Computed values

sodium lithium strontium phosphide (Na2Li2SrP2) [R-3m, No. 166], neutral vacant P site, 49-atom cell / DD-r²SCANH / maximum spin magnetic moment on a single atom 0.019 Bohr magnetons
intermetallic ZrAu2Al2 [P4/nmm, No. 129] / HISS / computed band gap Eg 0.00 eV
Y6ZrO12 [R-3], neutral O interstitial, 38-atom cell, from the pure elements / hybrid DFT (HSE06) (remark: doubtful: it includes the strain energy of another functional's geometry) / formation energy E_f 0.23 eV
Cu3P2O8 [R3, No. 146], Ge incorporated on the P sublattice (site 2 of 2), 1 in 4 / DFT (PBEsol) (remark: not the ground state; doubtful) / substitutional energy 2.45 eV
Rb2CuAgHfTe4 [C222] / DFT (PBEsol) / harmonic average of the effective mass of holes over crystal directions 0.685 mₑ / isotropic shear modulus μ (Hill approximation) 13.08 GPa / aggregate Young's modulus Y (VRH) 33.06 GPa / highest Γ-point phonon frequency of the simulation cell 199.6 cm^-1 / Rb2Cu2HfTe4–Rb2Ag2HfTe4 mixing energy (C222 endmembers as reference) -1.702 meV per atom / polycrystalline Poisson's ratio ν (Hill average) 0.264
Rb2CdSn [Cmcm], neutral Rb interstitial, 32-atom cell / hybrid DFT (HSE06) (remark: doubtful) / total spin magnetic moment of the cell 1 Bohr magnetons
MgSb4Te7 [P-3m1, No. 164], neutral vacant Mg site, 48-atom cell, from the pure elements / rVV10 / formation energy E_f 2.05 eV
tungsten ruthenium silicide (WRu3Si2) [P4/mmm, No. 123] / r²SCAN+SOC / mean density of states in a window of roughly ±0.2 eV centred on EF 0.340 states/eV per atom
tin zirconium selenide (Sn2Zr3Se8) [C2/m, No. 12] / DFT (PBEsol) / softest optical mode frequency at q = 0 (negative if unstable) 39.98 cm^-1
Sr2TeH2 [I4/mmm, No. 139] / PET-OMAD-S+D3(BJ) (machine-learned potential) / C44 29.03 GPa / polycrystalline Poisson's ratio ν (Hill average) 0.123 / polycrystalline longitudinal elastic wave velocity vl 4.363 km/s / polycrystalline transverse sound velocity 2.861 km/s / Debye temperature from elastic wave velocities 340.9 K
NiCu7Zn4 [P-1], Au substituting for Cu (next to 7 Cu, 2 Ni and 3 Zn), 1 in 14 / r²SCAN+rVV10 / mean density of states in a window of roughly ±0.4 eV centred on EF 0.327 states/eV per atom
ordered SrPd2P0.5Sb1.5 [P-4m2, No. 115], Cd incorporated on the Sb sublattice (4-fold site), 1 in 12 / OFR2 / mean density of states in a window of roughly ±0.4 eV centred on EF 0.493 states/eV per atom